Calculated properties

When Pb$_{2}$Mg$_{2}$S$_{3}$Se (space group Pmm2) is calculated with HISS+SOC, the calculated band gap is 1.31 eV.
We ran LDA on Ni$_{2}$CuIn (space group I4/mmm) and found that its calculated band gap is 0.00 eV.
When Ga2STe2 (space group Cc) is calculated with HSE06, the calculated band gap is 2.32 eV.
We ran r2SCAN on PbAs$_{2}$Te$_{4}$ (space group R$\bar{3}$m) and found that its calculated band gap is 0.62 eV.
When strontium pyroniobate (space group C2/m) is calculated with HSE06, the calculated band gap is 5.60 eV. Measurements on Sr2Nb2O7 (layered perovskite, Cmc21) find a band gap of 3.9 eV.
We ran r2SCAN+D3(BJ) on GeGaSbSe (space group P3m1) and found that its calculated band gap is 0.49 eV.
When thionyl chloride (space group P2$_{1}$/m) is calculated with HSE03, the calculated band gap is 4.34 eV.
When VTiRh6 (space group P4/mmm) is calculated with PBEsol+SOC, the calculated band gap is 0.00 eV.